Cu6MgGe in P4/mmm, no. 123 was studied in r2SCAN+rVV10, where its density of states within about 0.2 eV of the Fermi level equals 0.309 states/eV per atom.

Within BLYP, Fe5Tl in P4/mmm is found to have a density of states within about 0.2 eV of the Fermi level of 0.968 states/eV per atom, a spin polarisation near the Fermi level of -30.78 % and a largest spin moment on one atom of 2.525 μB.

Within r2SCAN, VS in Pnma is found to have a density of states within about 0.2 eV of the Fermi level of 0.878 states/eV per atom.

CoPt3 in P4/nmm, no. 129 was studied in HISS, where its density of states within about 0.2 eV of the Fermi level equals 0.561 states/eV per atom and its spin polarisation near the Fermi level equals -56.60 %.

Within r2SCAN, Sc2Ni2Zn in Immm (at 4 GPa) is found to have a density of states within about 0.2 eV of the Fermi level of 0.581 states/eV per atom.

TiNbSb in I4mm, no. 107 was studied in r2SCAN+rVV10, where its density of states within about 0.2 eV of the Fermi level equals 0.553 states/eV per atom and its mean Fermi velocity equals 3.891 10⁵ m/s.

PtRhCo8 in P4/m, no. 83 (under biaxial strain of +2% in the (001) plane) was studied in r2SCAN, where its density of states within about 0.2 eV of the Fermi level equals 0.863 states/eV per atom, its spin polarisation near the Fermi level equals -66.77 %, its largest spin moment on one atom equals 1.998 μB and its mean in-plane stress, positive in tension equals 2.740 GPa.

Within LDA, SrTiNiAs2 in I-4m2, no. 119 (fixed SrVNiAs2 cell) is found to have a density of states within about 0.2 eV of the Fermi level of 0.212 states/eV per atom.